PET-OMAD-S (machine-learned potential) gives the W-Pt compound WPt2 in Immm, orthorhombic (-2.25% uniaxial strain parallel to [100]) (remark: without LO-TO splitting) a highest zone-center phonon of 187 cm⁻¹. r2SCAN meta-GGA gives SrMn2NAs in Cmcm (on the lattice of CaMn2NAs) (remark: without LO-TO splitting) a highest zone-center phonon of 716 cm⁻¹. PET-OMat-S (machine-learned potential) gives the Ti-Nb-Ni-Zn compound TiNbNi2Zn2 in P-3m1, trigonal (-1% uniaxial strain parallel to [1-100]) (remark: without LO-TO splitting) a highest zone-center phonon of 313 cm⁻¹. MACE-MPA-0 (machine-learned potential) gives the yttrium silver oxide YAgO2 in P2/m, monoclinic (remark: without LO-TO splitting) a highest zone-center phonon of 535 cm⁻¹. r2SCAN meta-GGA gives Ga3AlPSb3 in Cm, monoclinic (remark: without LO-TO splitting) a highest zone-center phonon of 388 cm⁻¹. DFT (PBEsol) gives the Au-Ag-Zn-Cd compound Au4Ag2ZnCd in I4/mmm, tetragonal (uniaxial ε_[110] = +3%, ε⊥ = 0) (remark: without LO-TO splitting) a highest zone-center phonon of 153 cm⁻¹. HSE06 hybrid DFT predicts that the V-Ru-Zn compound VRu2Zn in P4/mmm, tetragonal (-0.5% uniaxial strain parallel to [110]) (remark: without LO-TO splitting) has a highest zone-center phonon of 300 cm⁻¹. HSE06 hybrid DFT gives the magnesium tantalum boride MgTa3B8 in P6/mmm, hexagonal (remark: without LO-TO splitting) a highest zone-center phonon of 847 cm⁻¹.